First-principles data

r²SCAN predicts that trigonal Pt2 Sr1 Y1 Zn2 in No. 164 has a density of electronic states at εF of 0.69 per eV per atom.
r²SCAN predicts that Ba2Pd4Sn3As in P-4m2 has a density of electronic states at εF of 0.49 per eV per atom.